Q: What does vdW-DF2 give for MoO2Cl2 on clean Pt(111) (intact molecule, surface coverage 0.94 nm^-2) (remark: partly dissociated, with a bond stretched by over 18%)?
A: The shortest bond from adsorbate Mo to surface Pt is 2.63 Å.